| Compound | Symmetry | System | Functional | Remark | Heat of formation [eV/atom] | lab value |
|---|---|---|---|---|---|---|
| Mo3Se2S4 | - | 2D sheet | r2SCAN+rVV10 | - | -0.90 | - |
| monoclinic ordered Al0.875Ga0.125Te0.375Se0.375S0.25 | Pm, no. 6 | - | PBE+D4 | doubtful: it includes the strain energy of another functional's geometry | -0.55 | - |
| tetragonal HfTi2CN2 | I4/mmm, no. 139 | - | r²SCAN | - | -1.61 | - |
| YPb2VO6 | Amm2 | - | vdW-DF | doubtful: it includes the strain energy of another functional's geometry | -2.40 | - |
| Ti5NiBPbSi | Pm | - | PBEsol | - | -0.44 | - |
| tetragonal BaLi4N2 | I4_1/amd, no. 141 | - | PBE | doubtful: it includes the strain energy of another functional's geometry | -0.42 | - |
| ZrGeSi | Fdd2 | - | optB88-vdW | doubtful: it includes the strain energy of another functional's geometry | -0.47 | - |
| monoclinic BiSbSeTe2 | Pm, no. 6 | - | PET-MAD-S 1.6+D3(BJ) (machine-learned potential) | - | -0.27 | - |
| 2H-WTe2 | - | - | rVV10 | - | 0.03 | WTe2 (Pmn21): formation enthalpy = -38 kJ/mol (single crystal, 298.15 K, fluorine combustion calorimetry) |
| monoclinic ordered Hf0.25Zr0.25Ti0.5Si2 | Cm, no. 8 | - | PBEsol | - | -0.68 | - |
| rhombohedral ordered In1.5Al0.5O3 | R3, no. 146 | - | MACE-MPA-0 (machine-learned potential) | - | -2.04 | - |
| orthorhombic Co3Ti2GeSi3 | Amm2, no. 38 | - | MACE-MPA-0 (machine-learned potential) | - | -0.48 | - |
| Fe5Co4Pt | P4/mmm | - | PBE | doubtful: it includes the strain energy of another functional's geometry | -0.07 | - |
| orthorhombic Sn3ZrO8 | Fmm2, no. 42 | - | r²SCAN | doubtful: it includes the strain energy of another functional's geometry | -1.91 | - |
| LaZn3Pt2 | P6/mmm | - | PBEsol | - | -0.70 | - |
| tetragonal ordered Sn0.5Si0.5O2 | I-4, no. 82 | - | PBE | - | -2.03 | - |
| WSiGe | Pmmn | - | r²SCAN | doubtful: it includes the strain energy of another functional's geometry | -0.07 | - |
| rhombohedral GeSb2Se2Te2 | R-3m, no. 166 | - | r²SCAN | - | 0.00 | - |
| Ta3NbO10 | Pm | - | PBE | - | -2.74 | - |
| orthorhombic Ru3Ir | Imm2, no. 44 | - | PBE | doubtful: it includes the strain energy of another functional's geometry | -0.02 | - |
| monoclinic W3NbSeS3Te4 | Pm, no. 6 | - | PET-OMat-S (machine-learned potential) | doubtful: it includes the strain energy of another functional's geometry | -0.44 | - |
| Cs4ZnHgCl8 | Pm | - | r²SCAN | doubtful: it includes the strain energy of another functional's geometry | -1.80 | - |
| tetragonal RuSrO3 | I4/mcm, no. 140 | - | PBEsol | doubtful: it includes the strain energy of another functional's geometry | -2.00 | - |
| cubic LuLaB12 | Fm-3m, no. 225 | - | optB86b-vdW | doubtful: it includes the strain energy of another functional's geometry | -0.43 | - |